With r2SCAN on HSE06 geometries, we obtain for vanadium (V, which isn't a vacancy) on Ga's site in β-Ga2O3 (space group C2/m) (charge +1, spin 1/2, on the Ga site with 6 O at a mean 2.00 Å, about Cs symmetry, nucleus: Ga with 6 O at 1.92 to 2.15 Å, 3.15 Å from the atom with the most spin, mean of 2 alike) (remark: the isotropic part lacks core polarization; in a test radical the isotropic part was over 25% off the all-electron value) an isotropic hyperfine parameter a(⁶⁹Ga) of 7.24 MHz and a ⁶⁹Ga anisotropic hyperfine parameter b (A∥ = a + 2b) of 0.58 MHz.